DFT results

CsCdI2Br in Pmmm (+1.2% [010] uniaxial strain) was studied in GGA-PBEsol, where its theoretical E_g (direct) equals 1.331 eV.